DFT results

LDA run on Al3 In1 N4 (space group P3m1), pressure: 8 GPa finished: calculated smallest direct gap = 1.482 eV
PBEsol run on Be1 S1 Se1 Te1 Zn2 (space group C2) finished: calculated smallest direct gap = 1.585 eV
HSE06 run on O3 Rb2 Te1 (space group P321) finished: calculated smallest direct gap = 4.940 eV
r2SCAN run on F6 Sb1 Tl1 (space group R-3m) finished: calculated smallest direct gap = 5.146 eV
DSH run on Mg1 Mo1 N2 (space group P6_3/mmc), biaxially strained by -1.5% in the (10-10) plane finished: calculated smallest direct gap = 2.286 eV
r2SCAN run on CaBe2PAs (space group I4mm), on the lattice of SrBe2PAs finished: calculated smallest direct gap = 1.203 eV
r2SCAN run on Se2 Te3 Zn5 (space group I-4m2) finished: calculated smallest direct gap = 1.594 eV
HSE06 run on CuSi2P3 (space group Imm2) finished: calculated smallest direct gap = 0.292 eV
LDA run on H1 Si1 (space group R-3m) finished: calculated smallest direct gap = 2.160 eV
HSE06 run on Ba3CaTa2O9 (space group P-3m1), +4.5% shear strain between [1-100] and [11-20] finished: calculated smallest direct gap = 4.934 eV
HSE06 run on MgCdZn2S4 (space group P-42m), +1% biaxial strain in the (001) plane finished: calculated smallest direct gap = 3.090 eV, energy relative to the unstrained cell = 0.955 meV/atom, mean in-plane stress, positive in tension = 0.690 GPa
HSE06 run on Cd1 Pb2 Se4 Sn1 (space group R3m), +1.6% uniaxial deformation along [0001] finished: calculated smallest direct gap = 0.771 eV, energy relative to the unstrained cell = 0.958 meV/atom, uniaxial stress, positive in tension = 0.692 GPa